Calculated properties

We ran r2SCAN+U on Mn<sub>3</sub>GeO<sub>6</sub> [R3, rhombohedral] and found that its mean Bader basin volume (Mn) is 8.8 Å³, its mean Bader basin volume (Ge) is 6.2 Å³ and its mean Bader basin volume (O) is 11.9 Å³.